Simulation summary

Lu-doped wurtzite GaN with Lu on 16.7% of cation sites, (0001) thin film under +3% biaxial strain, one quasirandom Ga40Lu8N48 supercell
functional: r2SCAN+rVV10
remark: not checked against measurements
longitudinal sound speed along c at open circuit: 6.43 km/s

wurtzite GaN:Sc with 50% cation substitution and Sc columns running along the c axis, unstrained Ga24Sc24N48 supercell
functional: GGA-PBEsol
remark: not checked against measurements
longitudinal sound speed along c at open circuit: 6.65 km/s

wurtzite-type ZnO containing 4.17 at.% substitutional sulfur on an anion basis, unstrained Zn48O46S2 supercell
functional: GGA-PBEsol
remark: not checked against measurements
longitudinal sound speed along c at open circuit: 6.34 km/s

vacancy-compensated Zn-doped wurtzite AlN (Zn on 18.8% of cation sites, vacancies on 6.25% of N sites), zero stress, one Al39Zn9N45 special quasirandom structure (SQS)
functional: DFT-LDA
longitudinal sound speed along c at open circuit: 9.33 km/s